Simulation summary

orthorhombic La2SiO4Te (space group Pbcm) was studied in r2SCAN with spin–orbit coupling, where its VB spin splitting equals 0.00 meV, its valence-band spin-splitting strength α_v equals 0.00 eV Å, its conduction-band spin splitting equals 0.00 meV and its linear spin-splitting coefficient of the conduction band equals 0.00 eV Å.
Within r²SCAN, RhAu5 (space group Cm) is found to have a modulus of the Rh atomic spin moment with SO coupling of 0.84 μ_B.
Within r²SCAN, FeCoGaGe (space group F-43m) is found to have an average QTAIM atomic volume of Fe of 11.2 Å^3, an average QTAIM atomic volume of Co of 11.6 Å^3, an average QTAIM atomic volume of Ga of 11.4 Å^3 and an average QTAIM atomic volume of Ge of 13.5 Å^3.
Within r2SCAN shifted to the HSE06 gap, rhombohedral Ac6CmO12 (space group R-3) is found to have a n_o(589 nm) of 2.44 and a refractive index along the c axis at 589 nm of 2.46.
Within r²SCAN, La8AgAu2 (space group C2/m) is found to have a shear modulus G of 15.5 GPa, a modulus of elasticity in tension of 40.8 GPa, a Poisson's ratio σ of 0.31, a theoretical density of 7.68 g/cm³, a B of 35.5 GPa and an A^U of 0.72.
Within r²SCAN, tetragonal MnFeGa (space group I4mm) is found to have a m(Mn) of 3.48 μ_B, a m(Fe) of 2.72 μ_B and a m(Ga) of -0.12 μ_B.
orthorhombic Ca2Ta2O7 (space group Cmcm) was studied in HSE, where its computed VBM–CBM gap equals 4.43 eV.
Within r²SCAN, tetragonal HfAl8 (space group I4/mmm) is found to have a cell volume per atom of 16.6 Å³ per atom.
Sr2Ru2As2N (space group C2/m) was studied in r²SCAN, where its elastic modulus c11 equals 178 GPa, its elastic modulus c12 equals 62.0 GPa, its elastic modulus c13 equals 40.2 GPa, its elastic modulus c22 equals 144 GPa, its elastic modulus c23 equals 61.9 GPa and its elastic modulus c33 equals 109 GPa.
Within r²SCAN, Ca3Pt2Ga3 (space group Cmcm) is found to have a bare intraband plasma frequency ħω_p of 3.21 eV, a lowest principal unscreened plasma frequency of 1.57 eV, a lowest bulk plasmon energy of 12.60 eV, a quasi-static Q_LSPR (−ε_1/ε_2) at 633 nm of 0.30, a solar absorptance α_s (opaque) of 39 % and a fraction of daylight transmitted by a 10-nm-thick film of 37 %.
Within r²SCAN, orthorhombic Ca2GaGe3 (space group Fmmm) is found to have a Ge 4p orbital occupancy per atom of 3.2 and a DOS-weighted average of E − E_F over occupied Ge 4p states of -3.17 eV.
tetragonal Nb4MoSi3 (space group I4/mcm) was studied in r²SCAN, where its volume-normalised absorption cross-section of a small spherical particle in water over 400–700 nm equals 12 μm²/μm³ and its volume-normalised absorption cross-section of a small spherical particle in water over 700–1350 nm equals 3.7 μm²/μm³.
rhombohedral CdNiGa4O8 (space group R3m) was studied in r2SCAN+U shifted to the HSE06 gap, where its computed energy difference ΔE (absorption onset minus band gap) equals 0.67 eV, its optical absorption edge at 10 μm⁻¹ (direct transitions only) equals 4.80 eV, its direct contribution to the absorption coefficient at 589 nm equals 0.00 per μm and its photovoltaic efficiency limit of a 0.5 μm film from direct optical transitions equals 2.9 %.
hexagonal Ba2Au7Zn12 (space group P-6) was studied in r²SCAN, where its Fermi-level DOS projected onto Ba 5d orbitals (per eV per Ba atom) equals 0.50, its Fermi-level DOS projected onto Au 5d orbitals (per eV per Au atom) equals 0.047 and its Fermi-level DOS projected onto Zn 3d orbitals (per eV per Zn atom) equals 0.005.
monoclinic Mg(O2)F2 (space group C2/m) was studied in r2SCAN+rVV10, where its Pugh's ratio B/G equals 1.79, its longitudinal acoustic velocity equals 4.25 km s⁻¹, its S-wave velocity V_S equals 2.40 km s⁻¹, its Debye velocity equals 2.67 km s⁻¹, its Debye temperature T_D equals 338 K and its minimum lattice thermal conductivity equals 0.91 W/mK.
K2Cu2PdBr6 (space group C2/m) was studied in r2SCAN with spin–orbit coupling, where its VB spin splitting equals 0.00 meV, its valence-band spin-splitting strength α_v equals 0.00 eV Å, its conduction-band spin splitting equals 0.00 meV and its linear spin-splitting coefficient of the conduction band equals 0.00 eV Å.